{"compound": "PtRh3Sc4", "space_group": "R-3m", "method": "r²SCAN", "remark": "elastically unstable", "C11 [GPa]": 204, "C12 [GPa]": 136, "C13 [GPa]": 112, "C33 [GPa]": 229, "C44 [GPa]": 17.7, "C14 [GPa]": -29.5}
{"compound": "Ba4BiOSb", "space_group": "Cmcm", "method": "r2SCAN+rVV10", "C11 [GPa]": 74.6, "C12 [GPa]": 22.4, "C13 [GPa]": 21.8, "C22 [GPa]": 55.4, "C23 [GPa]": 21.0, "C33 [GPa]": 74.4}